Simulation summary

compound	space group	case	theory	remark	result
trigonal Sn2TaTi3	P-3m1, #164	(10-10) slab, 4.0 Å film	HSE06	doubtful: it includes the strain energy of another functional's geometry	E_surf 1.89 J/m^2
Heusler Rh2CuSn	Fm-3m	-	r2SCAN+SOC	-	electronic density of states near the Fermi level (within about 0.4 eV) 0.435 states/eV per atom